Calculated properties

We ran PET-MAD-S 1.6 (machine-learned potential) on Zn$_{3}$N$_{2}$ (space group Fmmm) and found that its volume is 11.5 Å³/atom. When MgAg$_{2}$SnSe$_{4}$ (space group I$\bar{4}$2m) (+1.5% biaxial strain in the (110) plane) is calculated with HSE, the volume is 28.0 Å³/atom. When Mn$_{2}$CoNi$_{3}$ (space group Cmmm) is calculated with SevenNet-l3i5 (machine-learned potential), the volume is 11.4 Å³/atom. We ran PBE0 on ordered PbHgS$_{0.5}$Se$_{1.5}$ (space group R3m) and found that its volume is 33.1 Å³/atom. When Sn$_{4}$CSi$_{3}$ (space group Amm2) (-1% biaxial strain in the (001) plane) is calculated with GGA-PBEsol, the volume is 23.8 Å³/atom. We ran GGA-PBEsol on AgCu$_{3}$S$_{2}$ (space group R$\bar{3}$m) and found that its volume is 15.3 Å³/atom. We ran r2SCAN+D3(BJ) on ordered TaSe$_{0.25}$S$_{2.75}$ (space group Pm) (-1% biaxial strain in the (010) plane) and found that its volume is 18.5 Å³/atom. We ran DFT-LDA on Au$_{3}$Hg$_{2}$In$_{3}$Se$_{8}$ (space group P$\bar{4}$) and found that its volume is 27.6 Å³/atom. When CuBiTe (space group C2/c) is calculated with r²SCAN, the volume is 26.6 Å³/atom. When Ta$_{5}$Mn (space group Cmmm) (-4.5% biaxial strain in the (001) plane) is calculated with SevenNet-l3i5 (machine-learned potential), the volume is 16.9 Å³/atom. We ran HSE on Mo$_{6}$Pt$_{7}$ (space group R$\bar{3}$m) and found that its volume is 15.6 Å³/atom. When PtCuF$_{4}$ (space group Immm) is calculated with GGA-PBEsol, the volume is 13.0 Å³/atom.